tetragonal Sc2Ti2Ge2C [#139] | r²SCAN | ε2^inter(3 eV) 15 | ε2^inter(5 eV) 8.8
orthorhombic Mg2Pd5Pt [#55] | r²SCAN | ε2^inter(0.5 eV) 71 | ε2^inter(0.75 eV) 45 | ε2^inter(1 eV) 30 | ε2^inter(1.25 eV) 24 | ε2^inter(1.5 eV) 19 | ε2^inter(2 eV) 16